Simulation summary

Pu2AsS [#166] | r2SCAN | Pu 6d orbital occupancy per atom: 2.2 | Pu 5f orbital occupancy per atom: 5.4 | DOS-weighted average of E − E_F over occupied Pu 5f states: -1.00 eV | As 4s orbital occupancy per atom: 1.3 | DOS-weighted average of E − E_F over occupied As 4s states: -10.41 eV | As 4p orbital occupancy per atom: 3.5
ZnSO4·4H2O [P21/c] | r2SCAN+rVV10 | Zn 3d orbital occupancy per atom: 10 | occupied Zn 3d band center relative to the valence band maximum: -3.31 eV | H 1s orbital occupancy per atom: 0.4 | occupied H 1s band center relative to the valence band maximum: -6.88 eV | S 3p orbital occupancy per atom: 1.2 | occupied S 3p band center relative to the valence band maximum: -5.92 eV
LaPt3P [#107] | r2SCAN | La 5d orbital occupancy per atom: 2.1 | DOS-weighted average of E − E_F over occupied La 5d states: -3.39 eV | La 4f orbital occupancy per atom: 0.2 | DOS-weighted average of E − E_F over occupied La 4f states: -2.46 eV | Pt 5d orbital occupancy per atom: 8.8 | DOS-weighted average of E − E_F over occupied Pt 5d states: -3.76 eV
Li2LaCeF8 [#82] | r2SCAN+U | La 5d orbital occupancy per atom: 0.9 | occupied La 5d band center relative to the valence band maximum: -6.22 eV | La 4f orbital occupancy per atom: 0.2 | occupied La 4f band center relative to the valence band maximum: -5.46 eV | Ce 5d orbital occupancy per atom: 0.9 | occupied Ce 5d band center relative to the valence band maximum: -6.23 eV
BiZnF6 [#163] | r2SCAN | F 2p orbital occupancy per atom: 5.6 | DOS-weighted average of E − E_F over occupied F 2p states: -3.59 eV
MgGeSb2 [I-42d] | r2SCAN+rVV10 | Ge 4s orbital occupancy per atom: 1.4 | occupied Ge 4s band center relative to the valence band maximum: -9.21 eV | Ge 4p orbital occupancy per atom: 2.6 | Sb 5s orbital occupancy per atom: 1.7 | occupied Sb 5s band center relative to the valence band maximum: -9.14 eV | Sb 5p orbital occupancy per atom: 3.8
GeSi7O16 [#152] | r2SCAN | Ge 4s orbital occupancy per atom: 0.5 | occupied Ge 4s band center relative to the valence band maximum: -7.95 eV | Ge 4p orbital occupancy per atom: 1.0 | occupied Ge 4p band center relative to the valence band maximum: -4.42 eV | Si 3p orbital occupancy per atom: 0.9 | occupied Si 3p band center relative to the valence band maximum: -4.44 eV
MgPd3Sn [C2/c] | r2SCAN | Pd 4d orbital occupancy per atom: 9.5 | DOS-weighted average of E − E_F over occupied Pd 4d states: -3.04 eV | Sn 5s orbital occupancy per atom: 1.4 | DOS-weighted average of E − E_F over occupied Sn 5s states: -8.34 eV | Sn 5p orbital occupancy per atom: 3.0 | DOS-weighted average of E − E_F over occupied Sn 5p states: -3.81 eV
TlFe2PdCl8 [#12] | r2SCAN+U+rVV10 | Tl 6s orbital occupancy per atom: 2.0 | occupied Tl 6s band center relative to the valence band maximum: -4.27 eV | Tl 6p orbital occupancy per atom: 0.7 | Fe 3d orbital occupancy per atom: 5.9 | occupied Fe 3d band center relative to the valence band maximum: -6.64 eV | Pd 4d orbital occupancy per atom: 9.0
Ca2NiIr3Ga4 [#115] | r2SCAN | Ni 3d orbital occupancy per atom: 8.9 | DOS-weighted average of E − E_F over occupied Ni 3d states: -1.66 eV | Ir 5d orbital occupancy per atom: 8.3 | DOS-weighted average of E − E_F over occupied Ir 5d states: -2.57 eV | Ga 4s orbital occupancy per atom: 1.2 | DOS-weighted average of E − E_F over occupied Ga 4s states: -7.00 eV
LiAlS3O6Cl4 [#62] | r2SCAN+rVV10 | O 2p orbital occupancy per atom: 4.7 | occupied O 2p band center relative to the valence band maximum: -3.42 eV
Sc2Fe2B2C [C2/m] | r2SCAN | Sc 3d orbital occupancy per atom: 1.8 | DOS-weighted average of E − E_F over occupied Sc 3d states: -2.65 eV | Fe 3d orbital occupancy per atom: 6.8 | DOS-weighted average of E − E_F over occupied Fe 3d states: -2.43 eV | B 2p orbital occupancy per atom: 2.6 | DOS-weighted average of E − E_F over occupied B 2p states: -3.02 eV
Y2MgTe4 [#12] | r2SCAN+rVV10 | Y 4d orbital occupancy per atom: 1.9 | Te 5s orbital occupancy per atom: 1.8 | occupied Te 5s band center relative to the valence band maximum: -10.51 eV | Te 5p orbital occupancy per atom: 4.8 | occupied Te 5p band center relative to the valence band maximum: -2.06 eV
Tl3NpS3 [P21/m] | r2SCAN+rVV10 | S 3p orbital occupancy per atom: 4.5 | DOS-weighted average of E − E_F over occupied S 3p states: -3.67 eV
TlBa2O3Br [#129] | r2SCAN | Tl 6s orbital occupancy per atom: 0.8 | occupied Tl 6s band center relative to the valence band maximum: -5.79 eV | Tl 6p orbital occupancy per atom: 0.8 | occupied Tl 6p band center relative to the valence band maximum: -3.17 eV | Ba 5p orbital occupancy per atom: 5.9 | occupied Ba 5p band center relative to the valence band maximum: -11.73 eV
Fr2Mg2S3 [#12] | r2SCAN+rVV10 | S 3p orbital occupancy per atom: 5.4 | occupied S 3p band center relative to the valence band maximum: -1.59 eV